First-principles data

[LDA] RhNbO4 [I41md]: cell volume per atom = 11 Å^3/atom
[AM05] Ba2In3Ge [R-3m]: cell volume per atom = 28 Å^3/atom
[PET-OMat-S (machine-learned potential)] Lu2BiAsO8 [C2], (001) biaxial strain, ε = -1.2%: cell volume per atom = 12 Å^3/atom
[vdW-DF-cx] ordered AlP0.2Sb0.8 [I-4]: cell volume per atom = 28 Å^3/atom